DFT results

Crystal & Space group & System & Method & Result \\
\hline
Ag3 Al4 C2 Ta4 & P-3m1, #164 & - & r²SCAN & cell volume per atom 15.3 Å3/atom \\
H3 In2 O6 Tl1 & Pnma, #62 & - & HSE06+D3 & E_f -1.27 eV/atom \\
K1 Pt2 Sn1 & Pmmn, #59 & - & r²SCAN & cell volume per atom 24.5 Å3/atom \\
Ag3 Al5 S9 & Cc, #9 & (010) facet & r2SCAN+rVV10 & E_vac − E_VBM 5.99 eV \\
N3 Sc1 W1 & C2/c, #15 & - & r²SCAN & net magnetization 0.00 μ_B/atom \\
Co3 Ge1 & Cmcm, #63 & - & r²SCAN & cell volume per atom 11.3 Å3/atom \\
Al1 Cu1 P4 & P41, #76 & - & r2SCAN+rVV10 & calculated band gap 1.06 eV \\
Ir3Pt19Cu2Si12 & P-42m & - & r²SCAN & shear modulus 74 GPa; Young modulus 200 GPa \\